Simulation summary

parallel bilayer of H-WTe2 on SnS2 in AbC BcB stacking, stacking sequence read from the bottom up, capital letters denote anions, lattice-matched by strain / HSE06-D3(BJ) on r2SCAN+rVV10 geometries (remark: not checked against measurements; sensitive to the layer spacing, which this method didn't relax) / energy relative to AbC AbA stacking -18.47 meV per unit cell